Crystal & Space group & Case & Theory & Remark & Result \\
\hline
dissociation of adsorbed Co(CH$_{2}$CHCH) into Co* and CH$_{2}$CHCH* on Co(0001) & - & - & harmonic transition-state theory on r2SCAN+rVV10//rev-vdW-DF2 & the same calculation in rev-vdW-DF2 missed its lab check on barriers; the saddle has no imaginary mode on a rigid slab & log10 k$_{fwd}$ (s⁻¹) at 200 °C 9.9; log10 k$_{fwd}$ (s⁻¹) at 300 °C 10.4; log10 k$_{fwd}$ (s⁻¹) at 400 °C 10.8; log10 of the reverse reaction rate per site in s⁻¹ at unit coverages and 300 °C 9.9 \\
wurtzite zinc oxide & P6$_{3}$mc & defect pair of a missing Zn atom and interstitial H, charge -1, atom: Zn with 4 O at 1.90 to 2.04 Å, 3.1 Å from the defect & r2SCAN & - & ground-state partial charge on zinc from Bader analysis 1.27 e; shift in the QTAIM atomic charge of Zn from its value in the defect-free crystal 0.00 e \\